DFT results

- reaction O2* → 2 O* on Al-terminated RuAl(100) precovered with 16.7 O per nm², supercell area of 1.07 nm²: optB88-vdW//rev-vdW-DF2 (remark: the same calculation in rev-vdW-DF2 missed its lab check on clean surfaces' barriers; the surface itself rearranges; the layer rearranges into a lower form than its reference; it may split as it lands; the layer has a lower arrangement that the search missed; the barrier may be too high, as the path starts above the reactants' lowest state; counts from the reactant's rearranged layer; the top may be too high, as its layer is in a higher form than the reactant's; no saddle was found on the path) energy of the proposed path's top above the adsorbed reactant 0.25 eV
- the reaction SiH2CH2CHCH2* → CH2CHCH2* + SiH2* on Si-terminated NiSi2(111): r2SCAN+rVV10//rev-vdW-DF2 (remark: the same calculation in rev-vdW-DF2 missed its lab check; no saddle, as the path falls straight to the products) energy of the proposed path's top above the adsorbed reactant 1.05 eV
- *O3 → *O2 + *O on Ru(0001) predosed with oxygen to 9.8 atoms nm⁻², supercell area of 1.02 nm²: r2SCAN+rVV10//rev-vdW-DF2 (remark: the same calculation in rev-vdW-DF2 missed its lab check on clean surfaces' barriers; an adsorbed state may be short-lived; it may split as it lands; no saddle was found on the path) energy of the proposed path's top above the adsorbed reactant 0.00 eV
- SiClI(ads) → SiI(ads) + Cl(ads) on NiSi(111) with mixed Ni/Si termination: optB88-vdW//rev-vdW-DF2 (remark: the same calculation in rev-vdW-DF2 missed its lab check; the surface itself rearranges; a bond is so stretched that an adsorbate may be little more than its pieces; no saddle, as the path falls straight to the products; further bonds break past the saddle) energy of the proposed path's top above the adsorbed reactant 0.19 eV
- reaction Al(CH3CH(CH2)CH3)3* → Al(CH3CH(CH2)CH3)2* + CH3CH(CH2)CH3* on Al-terminated θ-CuAl2(001) precovered with 1.6 CH3CH(CH2)CH3 per nm², supercell area of 1.83 nm²: optB88-vdW//rev-vdW-DF2 (remark: the same calculation in rev-vdW-DF2 missed its lab check on clean surfaces' barriers; the layer rearranges into a lower form than its reference; an adsorbed state may be short-lived; it may split as it lands; counts from the reactant's rearranged layer; the top may be too high, as its layer is in a higher form than the reactant's; no saddle, as the path falls straight to the products) energy of the proposed path's top above the adsorbed reactant 0.25 eV
- elementary step *Al(CH3CH(CH2)CH3)I → *Al(CH3CH(CH2)CH3) + *I on the Al termination of Al3Ta(110): r2SCAN+rVV10//rev-vdW-DF2 (remark: the same calculation in rev-vdW-DF2 missed its lab check; no saddle was found on the path; the top lies below the separated reactants or products) energy of the proposed path's top above the adsorbed reactant 0.33 eV
- the reaction Al(CH3CH(CH2)CH3)2(CH2CHCH2)* → Al(CH3CH(CH2)CH3)(CH2CHCH2)* + CH3CH(CH2)CH3* on Al/Rh-terminated RhAl(110): r2SCAN+rVV10//rev-vdW-DF2 (remark: the same calculation in rev-vdW-DF2 missed its lab check; a bond is so stretched that an adsorbate may be little more than its pieces; no saddle was found on the path) energy of the proposed path's top above the adsorbed reactant 0.24 eV
- the reaction MoOBr3* → MoOBr2* + Br* on Si-terminated hexagonal MoSi2(10-11): RPBE//rev-vdW-DF2 (remark: the surface itself rearranges; no saddle, as the path falls straight to the products; the top lies below the separated reactants or products) energy of the proposed path's top above the adsorbed reactant -0.12 eV
- ligand dissociation on Al/Co-terminated CoAl(110) (*Co(cyclo[CCHCHCHCH])(CO)2 → *Co(CO)2 + *cyclo[CCHCHCHCH]): RPBE//rev-vdW-DF2 (remark: no saddle, and the path may rise further) energy of the proposed path's top above the adsorbed reactant 1.13 eV
- Rh(CH2CHCH2)3* dissociation into Rh(CH2CHCH2)2* and CH2CHCH2* on Rh(111) with 5.7 preadsorbed NH per nm², supercell area of 1.57 nm²: rev-vdW-DF2 (remark: this method missed its lab check on clean surfaces' barriers; no saddle, and the path may rise further) energy of the proposed path's top above the adsorbed reactant 0.83 eV
- reaction AlH2(Cp)* → AlH2* + (Cp)* on Al/Ni-terminated NiAl(110): optB88-vdW//rev-vdW-DF2 (remark: the same calculation in rev-vdW-DF2 missed its lab check; no saddle was found on the path) energy of the proposed path's top above the adsorbed reactant 0.61 eV, energy of the proposed path's top relative to the gas-phase reactant -1.33 eV
- HCO* → CH* + O* on the Si-terminated C54-TiSi2(111) surface: RPBE//rev-vdW-DF2 (remark: the surface itself rearranges; no saddle, as the path falls straight to the products) energy of the proposed path's top above the adsorbed reactant 0.48 eV